Computed values

the gas-phase reaction SiF3(OMe) → SiF3 + OMe was studied in a collision-limit estimate on r2SCAN-D4//PBE0-D3(BJ) (remark: not checked against measurements), where its log10 of the upper limit to the high-pressure-limit rate constant (s⁻¹) at 200 °C equals -35.2, its log10 of the upper limit to the high-pressure-limit rate constant (s⁻¹) at 300 °C equals -25.8 and its log10 of the upper limit to the high-pressure-limit rate constant (s⁻¹) at 400 °C equals -19.2.